DFT results

[HSE06 ΔSCF on r2SCAN+rVV10 geometries] α-cristobalite SiO₂(101) surface with 4.9 single silanol groups per nm², surface O atom (bonded to H and Si, and to Mg of the adsorbate; donating an H bond to Cl; level with the adsorbate-free surface's top heavy atom; one of 2 alike) beside the adsorbed product of the step Mg-O-H* + HfCl4 → Mg-O-HfCl3* + HCl (earlier: MgCp2 binds at O-H and loses Cp as CpH, then H2O replaces the grafted group's Cp with OH, releasing CpH), coverage = 0.61/nm2 (remark: its lab check passed, but had no case like this; the product may have lower forms): binding energy Eb of the oxygen 1s level with respect to the vacuum level of the surface without adsorbates (calibrated to one measured line) = 539.10 eV, O 1s CLS relative to the substrate component = 1.15 eV